AuSbTe (space group C2/c) by r2SCAN+rVV10 → vibrational free energy at 50 K 18 meV atom⁻¹, vibrational free energy at 100 K 10 meV atom⁻¹, vibrational free energy at 200 K -20 meV atom⁻¹, vibrational free energy at 298 K -62 meV atom⁻¹, vibrational free energy at 600 K -235 meV atom⁻¹, vibrational free energy at 1000 K -524 meV atom⁻¹
strontium copper arsenide (SrCuAs) (space group P63/mmc) by DFT (r2SCAN) → vibrational free energy at 50 K 24 meV atom⁻¹, vibrational free energy at 100 K 20 meV atom⁻¹, vibrational free energy at 200 K -3 meV atom⁻¹, vibrational free energy at 298 K -37 meV atom⁻¹, vibrational free energy at 600 K -185 meV atom⁻¹, vibrational free energy at 1000 K -441 meV atom⁻¹
palladium(II) selenate (PdSeO4) (space group C2/c) by DFT (r2SCAN) → vibrational free energy at 50 K 72 meV atom⁻¹, vibrational free energy at 100 K 70 meV atom⁻¹, vibrational free energy at 200 K 59 meV atom⁻¹, vibrational free energy at 298 K 41 meV atom⁻¹, vibrational free energy at 600 K -48 meV atom⁻¹, vibrational free energy at 1000 K -221 meV atom⁻¹
titanium vanadium oxide (Ti4V2O9) (space group Cc) by r2SCAN+U → vibrational free energy at 50 K 69 meV atom⁻¹, vibrational free energy at 100 K 68 meV atom⁻¹, vibrational free energy at 200 K 62 meV atom⁻¹, vibrational free energy at 298 K 49 meV atom⁻¹, vibrational free energy at 600 K -28 meV atom⁻¹, vibrational free energy at 1000 K -185 meV atom⁻¹
BaSi6ON8 (space group Imm2) by DFT (r2SCAN) → vibrational free energy at 50 K 106 meV atom⁻¹, vibrational free energy at 100 K 105 meV atom⁻¹, vibrational free energy at 200 K 100 meV atom⁻¹, vibrational free energy at 298 K 89 meV atom⁻¹, vibrational free energy at 600 K 30 meV atom⁻¹, vibrational free energy at 1000 K -99 meV atom⁻¹
Cu2MnSnTe4 (space group I-42m) by r2SCAN+rVV10 → vibrational free energy at 50 K 21 meV atom⁻¹, vibrational free energy at 100 K 15 meV atom⁻¹, vibrational free energy at 200 K -12 meV atom⁻¹, vibrational free energy at 298 K -51 meV atom⁻¹, vibrational free energy at 600 K -213 meV atom⁻¹, vibrational free energy at 1000 K -488 meV atom⁻¹
EuB4O7 (space group Pmn21) by DFT (r2SCAN) → vibrational free energy at 50 K 119 meV atom⁻¹, vibrational free energy at 100 K 118 meV atom⁻¹, vibrational free energy at 200 K 114 meV atom⁻¹, vibrational free energy at 298 K 105 meV atom⁻¹, vibrational free energy at 600 K 53 meV atom⁻¹, vibrational free energy at 1000 K -63 meV atom⁻¹
AcHS (space group P63/mmc) by DFT (r2SCAN) → vibrational free energy at 50 K 76 meV atom⁻¹, vibrational free energy at 100 K 72 meV atom⁻¹, vibrational free energy at 200 K 58 meV atom⁻¹, vibrational free energy at 298 K 35 meV atom⁻¹, vibrational free energy at 600 K -68 meV atom⁻¹, vibrational free energy at 1000 K -257 meV atom⁻¹
FeIn2Se4 (space group I-42m) by r2SCAN+rVV10 → vibrational free energy at 50 K 25 meV atom⁻¹, vibrational free energy at 100 K 19 meV atom⁻¹, vibrational free energy at 200 K -5 meV atom⁻¹, vibrational free energy at 298 K -40 meV atom⁻¹, vibrational free energy at 600 K -193 meV atom⁻¹, vibrational free energy at 1000 K -454 meV atom⁻¹
ErAgPb intermetallic (space group P-62m) by DFT (r2SCAN) → vibrational free energy at 50 K 15 meV atom⁻¹, vibrational free energy at 100 K 6 meV atom⁻¹, vibrational free energy at 200 K -27 meV atom⁻¹, vibrational free energy at 298 K -72 meV atom⁻¹, vibrational free energy at 600 K -254 meV atom⁻¹, vibrational free energy at 1000 K -557 meV atom⁻¹
In2BP3O12 (space group P63/m) by DFT (r2SCAN) → vibrational free energy at 50 K 99 meV atom⁻¹, vibrational free energy at 100 K 97 meV atom⁻¹, vibrational free energy at 200 K 89 meV atom⁻¹, vibrational free energy at 298 K 76 meV atom⁻¹, vibrational free energy at 600 K 3 meV atom⁻¹, vibrational free energy at 1000 K -142 meV atom⁻¹
beta-trilithium vanadate by DFT (r2SCAN) → vibrational free energy at 50 K 80 meV atom⁻¹, vibrational free energy at 100 K 79 meV atom⁻¹, vibrational free energy at 200 K 73 meV atom⁻¹, vibrational free energy at 298 K 61 meV atom⁻¹, vibrational free energy at 600 K -10 meV atom⁻¹, vibrational free energy at 1000 K -158 meV atom⁻¹
strontium yttrium iron oxide (Sr3YFeO6) (space group R-3c) by r2SCAN+U → vibrational free energy at 50 K 51 meV atom⁻¹, vibrational free energy at 100 K 49 meV atom⁻¹, vibrational free energy at 200 K 38 meV atom⁻¹, vibrational free energy at 298 K 18 meV atom⁻¹, vibrational free energy at 600 K -83 meV atom⁻¹, vibrational free energy at 1000 K -273 meV atom⁻¹
potassium erbium sulfide (KErS2) (space group R-3m) by r2SCAN+rVV10 → vibrational free energy at 50 K 32 meV atom⁻¹, vibrational free energy at 100 K 29 meV atom⁻¹, vibrational free energy at 200 K 10 meV atom⁻¹, vibrational free energy at 298 K -19 meV atom⁻¹, vibrational free energy at 600 K -150 meV atom⁻¹, vibrational free energy at 1000 K -383 meV atom⁻¹
calcium indium fluoride (CaIn2F8) (space group C2/m) by DFT (r2SCAN) → vibrational free energy at 50 K 48 meV atom⁻¹, vibrational free energy at 100 K 45 meV atom⁻¹, vibrational free energy at 200 K 32 meV atom⁻¹, vibrational free energy at 298 K 9 meV atom⁻¹, vibrational free energy at 600 K -99 meV atom⁻¹, vibrational free energy at 1000 K -301 meV atom⁻¹
ε-titanium(II) oxide by r2SCAN+U → vibrational free energy at 50 K 71 meV atom⁻¹, vibrational free energy at 100 K 71 meV atom⁻¹, vibrational free energy at 200 K 66 meV atom⁻¹, vibrational free energy at 298 K 53 meV atom⁻¹, vibrational free energy at 600 K -19 meV atom⁻¹, vibrational free energy at 1000 K -170 meV atom⁻¹
rhodium uranium oxide (Rh2UO6) (space group P42/mnm) by DFT (r2SCAN) → vibrational free energy at 50 K 69 meV atom⁻¹, vibrational free energy at 100 K 68 meV atom⁻¹, vibrational free energy at 200 K 60 meV atom⁻¹, vibrational free energy at 298 K 44 meV atom⁻¹, vibrational free energy at 600 K -38 meV atom⁻¹, vibrational free energy at 1000 K -202 meV atom⁻¹
barium magnesium gallium nitride (BaMg2Ga2N4) (space group Cm) by DFT (r2SCAN) → vibrational free energy at 50 K 65 meV atom⁻¹, vibrational free energy at 100 K 63 meV atom⁻¹, vibrational free energy at 200 K 54 meV atom⁻¹, vibrational free energy at 298 K 38 meV atom⁻¹, vibrational free energy at 600 K -49 meV atom⁻¹, vibrational free energy at 1000 K -220 meV atom⁻¹
B2 LaMg (space group Pm-3m) by DFT (r2SCAN) → vibrational free energy at 50 K 22 meV atom⁻¹, vibrational free energy at 100 K 15 meV atom⁻¹, vibrational free energy at 200 K -11 meV atom⁻¹, vibrational free energy at 298 K -49 meV atom⁻¹, vibrational free energy at 600 K -210 meV atom⁻¹, vibrational free energy at 1000 K -482 meV atom⁻¹
MgBeSi2As4 (space group I-4) by DFT (r2SCAN) → vibrational free energy at 50 K 48 meV atom⁻¹, vibrational free energy at 100 K 45 meV atom⁻¹, vibrational free energy at 200 K 32 meV atom⁻¹, vibrational free energy at 298 K 10 meV atom⁻¹, vibrational free energy at 600 K -97 meV atom⁻¹, vibrational free energy at 1000 K -297 meV atom⁻¹
calcium iridium oxide (Ca5Ir3O12) (space group P-62m) by DFT (r2SCAN) → vibrational free energy at 50 K 64 meV atom⁻¹, vibrational free energy at 100 K 63 meV atom⁻¹, vibrational free energy at 200 K 55 meV atom⁻¹, vibrational free energy at 298 K 40 meV atom⁻¹, vibrational free energy at 600 K -45 meV atom⁻¹, vibrational free energy at 1000 K -212 meV atom⁻¹
laurionite-type barium hydroxide iodide by r2SCAN+rVV10 → vibrational free energy at 50 K 91 meV atom⁻¹, vibrational free energy at 100 K 86 meV atom⁻¹, vibrational free energy at 200 K 64 meV atom⁻¹, vibrational free energy at 298 K 34 meV atom⁻¹, vibrational free energy at 600 K -97 meV atom⁻¹, vibrational free energy at 1000 K -325 meV atom⁻¹
iron gallium germanide (Fe6GaGe) (space group P4/mmm) by DFT (r2SCAN) → vibrational free energy at 50 K 38 meV atom⁻¹, vibrational free energy at 100 K 36 meV atom⁻¹, vibrational free energy at 200 K 22 meV atom⁻¹, vibrational free energy at 298 K -2 meV atom⁻¹, vibrational free energy at 600 K -117 meV atom⁻¹, vibrational free energy at 1000 K -329 meV atom⁻¹
TaCl4F (space group I-4) by r2SCAN+rVV10 → vibrational free energy at 50 K 36 meV atom⁻¹, vibrational free energy at 100 K 31 meV atom⁻¹, vibrational free energy at 200 K 10 meV atom⁻¹, vibrational free energy at 298 K -21 meV atom⁻¹, vibrational free energy at 600 K -158 meV atom⁻¹, vibrational free energy at 1000 K -398 meV atom⁻¹
GeSb2Se4 (space group R3m) by r2SCAN+rVV10 → vibrational free energy at 50 K 19 meV atom⁻¹, vibrational free energy at 100 K 12 meV atom⁻¹, vibrational free energy at 200 K -15 meV atom⁻¹, vibrational free energy at 298 K -55 meV atom⁻¹, vibrational free energy at 600 K -221 meV atom⁻¹, vibrational free energy at 1000 K -501 meV atom⁻¹
MgMoN2 (space group P63/mmc) by DFT (r2SCAN) → vibrational free energy at 50 K 85 meV atom⁻¹, vibrational free energy at 100 K 84 meV atom⁻¹, vibrational free energy at 200 K 81 meV atom⁻¹, vibrational free energy at 298 K 71 meV atom⁻¹, vibrational free energy at 600 K 10 meV atom⁻¹, vibrational free energy at 1000 K -125 meV atom⁻¹
strontium tin sulfide (SrSnS2) (space group P21/c) by r2SCAN+rVV10 → vibrational free energy at 50 K 28 meV atom⁻¹, vibrational free energy at 100 K 24 meV atom⁻¹, vibrational free energy at 200 K 2 meV atom⁻¹, vibrational free energy at 298 K -30 meV atom⁻¹, vibrational free energy at 600 K -173 meV atom⁻¹, vibrational free energy at 1000 K -421 meV atom⁻¹
ordered InAs0.25P0.75 (space group Amm2) by r2SCAN+rVV10 → vibrational free energy at 50 K 35 meV atom⁻¹, vibrational free energy at 100 K 30 meV atom⁻¹, vibrational free energy at 200 K 11 meV atom⁻¹, vibrational free energy at 298 K -19 meV atom⁻¹, vibrational free energy at 600 K -152 meV atom⁻¹, vibrational free energy at 1000 K -387 meV atom⁻¹
K2Co(SeO4)2·2H2O (space group P-1) by r2SCAN+U → vibrational free energy at 50 K 119 meV atom⁻¹, vibrational free energy at 100 K 117 meV atom⁻¹, vibrational free energy at 200 K 107 meV atom⁻¹, vibrational free energy at 298 K 89 meV atom⁻¹, vibrational free energy at 600 K 6 meV atom⁻¹, vibrational free energy at 1000 K -155 meV atom⁻¹
MnTiVSe4 (space group Cm) by DFT (r2SCAN) → vibrational free energy at 50 K 30 meV atom⁻¹, vibrational free energy at 100 K 26 meV atom⁻¹, vibrational free energy at 200 K 8 meV atom⁻¹, vibrational free energy at 298 K -22 meV atom⁻¹, vibrational free energy at 600 K -157 meV atom⁻¹, vibrational free energy at 1000 K -394 meV atom⁻¹
ScSi4B18C (space group C2/m) by DFT (r2SCAN) → vibrational free energy at 50 K 117 meV atom⁻¹, vibrational free energy at 100 K 117 meV atom⁻¹, vibrational free energy at 200 K 114 meV atom⁻¹, vibrational free energy at 298 K 108 meV atom⁻¹, vibrational free energy at 600 K 63 meV atom⁻¹, vibrational free energy at 1000 K -45 meV atom⁻¹
La2NiRuO6 (space group P21/c) by r2SCAN+U → vibrational free energy at 50 K 56 meV atom⁻¹, vibrational free energy at 100 K 54 meV atom⁻¹, vibrational free energy at 200 K 43 meV atom⁻¹, vibrational free energy at 298 K 24 meV atom⁻¹, vibrational free energy at 600 K -73 meV atom⁻¹, vibrational free energy at 1000 K -258 meV atom⁻¹